r²SCAN predicts that ScCo6Ge6 in P-62m has a cell volume per atom of 12.8 Å3/atom.